Computed values

Te45Sb29Ge26 glass / r2SCAN with HSE06's shift (remark: a learned potential made the glass; this method failed a lab check: Tauc gap, between like materials) / computed Tauc gap: 0.371 eV